First-principles data

PBEsol run on wurtzite AlN with 2.08% of the anions replaced by As, stress-free, Al48N47As cell (remark: the same calculation in r2SCAN+rVV10 missed its lab check) finished: ordinary component of the high-frequency dielectric tensor, E ⊥ c = 4.69, ε_∞ parallel to c = 4.94